Formula & Symmetry & Functional & Magnetic moment [μB per atom] \\
\hline
orthorhombic tin monosulfide & Pnma, No. 62 & vdW-DF3-opt2 & 0.00 \\